First-principles data

amorphous oxide with a metal composition of In:Ga:Zn = 1:4:1, 12 In atoms, no defects, quench #2; r²SCAN (remark: not checked against measurements; a learned potential made the glass); standard deviation of per-atom In 1s binding-energy shifts in the initial-state approximation 0.32 eV; minimum initial-state ΔBE(In 1s) referenced to the average BE -0.43 eV; highest initial-state In 1s binding energy minus the mean for the same atoms 0.49 eV
gas-phase reaction SnEtCl3 → SnCl3 + Et; a collision-limit estimate on r2SCAN-D4//PBE0-D3(BJ) (remark: not checked against measurements); log10 of the upper limit to the high-pressure-limit rate constant (s⁻¹) at 200 °C -7.0; log10 of the upper limit to the high-pressure-limit rate constant (s⁻¹) at 300 °C -2.3; log10 of the upper limit to the high-pressure-limit rate constant (s⁻¹) at 400 °C 0.9
cubic yttria, native O interstitial (Oᵢ), charge -1, spin 1/2, about C1 symmetry, nucleus: Y with 7 O at 2.29 to 2.40 Å, 2.36 Å from the atom with the most spin; PBEsol on HSE06 geometries (remark: this charge is never the stable one); spin density integrated over the atom's Voronoi cell -0.003 electrons
baddeleyite-type hafnia, vacancy-F pair (V_O–F_O), on O bonded to 4 Hf at 2.20 Å on average and O bonded to 3 Hf at 2.08 Å on average, magnetization 1 μB per cell at charge +2 and 0 μB per cell at charge +1, not the lowest-energy form at charge +2; r²SCAN (remark: the pair isn't bound at some charges; this method missed its lab check); (+2/+1) double donor level above the valence band 2.68 eV; (+2/+1) double donor level below the conduction band 1.90 eV
He–Sn pair (neutral atoms, isolated), unrestricted formalism, lowest electronic state obtained; scalar-relativistic r2SCAN; number of excess majority-spin electrons at a distance of 0.35 Å 2; number of excess majority-spin electrons at a distance of 0.4 Å 2; number of excess majority-spin electrons at a distance of 0.45 Å 2; number of excess majority-spin electrons at a distance of 0.5 Å 2; number of excess majority-spin electrons at a distance of 0.6 Å 2; number of excess majority-spin electrons at a distance of 0.7 Å 2
HfCl₄ on hydroxylated h-La₂O₃(0001) (10.0 OH/nm²), molecularly adsorbed at 0.83 per nm²; HSE06-D3//r2SCAN+rVV10 (remark: not checked against measurements; one of several forms of this termination; the surface is metastable, as it has a lower form; a bond of the surface opens); binding energy to the surface (negative if bound) -4.26 eV
gaseous PH2F⁻, doublet, anion of: fluorophosphine; ωB97X-D3(BJ) (remark: the ion is at best metastable); zero point energy (ZPE) 0.446 eV
OH/H-terminated Ge(100)-(2×1) (one of each per dimer, all OH on the same side of the dimer row), band of the O-H stretch of weakly hydrogen-bonded OH bonded to Ge (2 modes per cell) at the reacting site after the step O-H* + SiMe3(NMe2) → O-SiMe3* + HNMe2, supercell cross-section 1.3 nm²; GGA-PBEsol (remark: not checked against measurements; the product may have lower forms; rough, from few k-points); IR intensity per cell summed over both in-plane directions 1600 km/mol
bare Rh(111), Cl atom (bonded to Mo) of intact adsorbed MoO2Cl2, coverage 1.01 per nm²; r2SCAN on r2SCAN+rVV10 geometries (remark: at best metastable, as a reacted form is lower); Bader effective charge of chlorine in the ground state -0.50 e
amorphous In-Ga-Zn oxide (In:Ga:Zn = 3:1:2), O atom (bonded to 3 In and 1 Zn; 3.64 Å from the defect) at an O vacancy (charge +2; the missing O was bonded to 2 In and 1 Zn; nearest metals Zn at 2.0 Å, In at 2.3 Å, In at 2.6 Å, Ga at 3.2 Å and Zn at 3.3 Å); r²SCAN (remark: not checked against measurements; a learned potential made the glass; without the cell's charged background, about 0.2 eV higher per unit of positive charge; with the core hole its sign may differ); O 1s XPS binding energy shift (initial-state approximation) referenced to the mean of all O sites in the defect-free film 0.28 eV; O 1s BE shift (initial state only, same atom, defective minus pristine) 0.04 eV
orthorhombic germanium selenide, Sn on the Se site (Sn_Se); r2SCAN+rVV10 with HSE06 band edges (remark: a further charge may be stable); highest stable charge state 0.00 e; lowest charge state that is stable -2 e
Ti3 cluster adsorbed on monolayer MoS₂, most stable structure located, not reacted with the substrate; rev-vdW-DF2 (remark: the same calculation in r2SCAN+rVV10 missed its lab check; rests on an intact structure that is metastable against reacting with the surface); energy per atom to break the cluster up completely into isolated adatoms on the surface 1.38 eV; dissociation energy for loss of one atom as an isolated adatom 2.85 eV; ΔE per atom relative to bulk metal 1.29 eV; average binding energy per atom of the supported cluster, free-atom reference (positive = bound) 4.09 eV
amorphous ternary oxide containing indium and gallium in a mole ratio of 1 to 1, Ga atom (bonded to 4 O; to 5 O without the defect; 2.48 Å from the defect) at an O vacancy holding one H (charge +1; as H on metal; the missing O was bonded to 1 In and 3 Ga; nearest metals Ga at 1.8 Å, In at 2.0 Å, Ga at 2.5 Å, Ga at 2.7 Å and Ga at 3.0 Å); r²SCAN (remark: not checked against measurements; a learned potential made the glass; without the cell's charged background, about 0.2 eV higher per unit of positive charge; with the core hole its sign may differ); Ga 1s XPS binding energy shift (initial-state approximation) referenced to the mean of all Ga sites in the defect-free film 0.24 eV; Ga 1s BE shift (initial state only, same atom, defective minus pristine) 0.13 eV
MoSi2 (I4/mmm), randomly placed Si vacancies, 5.8 per 100 lattice sites, or 9% of the Si sites, atoms at rest, averaged over directions; PBEsol + Kubo-Greenwood (remark: not checked against measurements; the host has few or slow carriers, so it may be off severalfold); electrical resistivity in the T → 0 limit 186 μΩ-cm; specific residual resistivity of the defects ρ_0/c 32 μΩ cm per % of sites
amorphous ternary oxide containing indium and zinc in a mole ratio of 1 to 5, In atom (with a share of the trapped electrons; neighbours O at 2.19, 2.22, 2.26 and 2.26 Å; nearest metal Zn at 2.78 Å; 1.53 Å from the defect) at an O vacancy (charge 0; the missing O was bonded to 3 In and 2 Zn; nearest metals In at 1.5 Å, Zn at 2.2 Å, Zn at 2.3 Å, In at 2.6 Å and In at 2.6 Å); r2SCAN ΔSCF (remark: not checked against measurements; a learned potential made the glass); ΔE_B(In 3d) with respect to the pristine-film In average -0.49 eV
an isolated pair of neutral Si and Tl atoms, lowest electronic state found, head-on collision, by centre-of-mass energy; scalar-relativistic CCSD(T) (remark: not checked against measurements; lacks spin-orbit coupling, which matters here); r_min at 1 eV 1.967 Å; r_min at 3 eV 1.830 Å; r_min at 10 eV 1.605 Å; r_min at 30 eV 1.353 Å; r_min at 100 eV 1.070 Å